First-principles data

## LaGaTe3 (P3m1), neutral Te-on-Ga antisite, 35-atom cell
PBE+D3(BJ) results
net μ_spin per cell: 1 Bohr magnetons
largest local magnetic moment (spin contribution): 0.201 Bohr magnetons

## ordered Ge₀.₅Si₂.₅N₄ (Pm), neutral Hᵢ defect, calculated in a cell of 28 atoms
DFT-LDA results
remark: doubtful: the moment doesn't fit the electron count, so bands are partly filled on this k-mesh
net μ_spin per cell: 0.764 Bohr magnetons
largest local magnetic moment (spin contribution): 0.248 Bohr magnetons

## potassium aluminium molybdate (KAlMo₂O₈) (P3̄m1), neutral Moᵢ defect, calculated in a cell of 36 atoms
vdW-DF-cx results
net μ_spin per cell: 2 Bohr magnetons
largest local magnetic moment (spin contribution): 1.820 Bohr magnetons

## ordered Sn₀.₂₅Si₀.₂₅Ge₀.₅ (P3m1), neutral V_Ge defect (site 6 of 6), calculated in a cell of 36 atoms
DFT (PBE) results
remark: doubtful
net μ_spin per cell: 0.218 Bohr magnetons
largest local magnetic moment (spin contribution): 0.022 Bohr magnetons

## tin monocarbide (SnC) (P3m1), N_C defect (site 1 of 5), 20% N substitution
DFT (PBEsol) results
remark: doubtful
net μ_spin per cell: 0.000 Bohr magnetons
largest local magnetic moment (spin contribution): 0.000 Bohr magnetons

## K₂GeAs₂ (Ibam), neutral V_As defect, calculated in a cell of 30 atoms
r2SCAN+D3(BJ) results
net μ_spin per cell: 1 Bohr magnetons
largest local magnetic moment (spin contribution): 0.127 Bohr magnetons

## magnesium thioaluminate (MgAl₂S₄) (Fd3̄m), neutral V_Mg defect, calculated in a cell of 28 atoms
LAK results
net μ_spin per cell: 2 Bohr magnetons
largest local magnetic moment (spin contribution): 0.307 Bohr magnetons

## vacancy-ordered double perovskite rubidium hexaiodoplatinate(IV), neutral V_I defect, calculated in a cell of 36 atoms
LAK results
net μ_spin per cell: 1 Bohr magnetons
largest local magnetic moment (spin contribution): 0.383 Bohr magnetons

## ordered Sc₀.₇₅In₀.₂₅N (I4/mmm), neutral V_In defect, calculated in a cell of 32 atoms
r2SCAN meta-GGA results
remark: doubtful
net μ_spin per cell: 0.362 Bohr magnetons
largest local magnetic moment (spin contribution): 0.053 Bohr magnetons

## LiCuAl₁₀O₁₆ (P2/m), Zn_Al defect (site 4 of 5), sublattice concentration 1/10
PBE+D3(BJ) results
net μ_spin per cell: 1 Bohr magnetons
largest local magnetic moment (spin contribution): 0.622 Bohr magnetons

## GaAl₂B₃N₆ (Cm), neutral V_Al defect (4-fold site), calculated in a cell of 36 atoms
DFT-LDA results
remark: doubtful: the moment doesn't fit the electron count, so bands are partly filled on this k-mesh
net μ_spin per cell: 1.342 Bohr magnetons
largest local magnetic moment (spin contribution): 0.219 Bohr magnetons

## anhydrous lithium hydroxide (LiOH) (P4/nmm), Mn_Li defect, sublattice concentration 1/16
DFT-LDA results
net μ_spin per cell: 4 Bohr magnetons
largest local magnetic moment (spin contribution): 3.365 Bohr magnetons